We ran rev-vdW-DF2 on NH* on Rh(100) and found that its Bader charge on the adsorbate (net) is -0.57 e, its work function change upon adsorption at one adsorbate per 1.16 nm² is -0.23 eV and its wavenumber of the stiffest harmonic adsorbate mode is 3310 cm^-1.
When AlH3(N(CH3)3) adsorbed on Ir(111) precovered with 2.5 Me-amd per nm² (1.61 nm² cell, Me-amd: N,N'-dimethylacetamidinate) is calculated with rev-vdW-DF2 (remark: it may split as it lands), the Bader charge on the adsorbate (net) is 1.26 e, the change in surface work function after adsorption is -0.74 eV and the wavenumber of the stiffest harmonic adsorbate mode is 3050 cm^-1.